formula & system & theory & mean q$_B$(Hf) [e] & mean q$_B$(Zr) [e] & mean q$_B$(O) [e] \\
\hline
polar Pca2₁ orthorhombic Hf$_{0.5}$Zr$_{0.5}$O$_2$ & on a (001) polar-phase template at -3% epitaxial strain, in its own energetically favored orientation, one Hf$_{16}$Zr$_{16}$O$_{64}$ quasirandom configuration & r2SCAN+rVV10 & 2.73 & 2.69 & -1.35 \\